First-principles data

crystal & functional & distance to the nearest Zr atom (at the easiest hop's saddle) [Å] & height above the clean surface's outermost atom (at the easiest hop's saddle) [Å] & magnitude of its Hirshfeld spin moment (at the easiest hop's saddle) [μB] \\
\hline
a single Ag adatom on Zr(0001) & DFT-PBEsol & 2.78 & 2.09 & 0.00 \\